First-principles data

U2BiSbTe2 in P21/m, 2 + 2 superlattice
functional: MACE-MPA-0 (machine-learned potential)
ΔHf: -0.5 eV/atom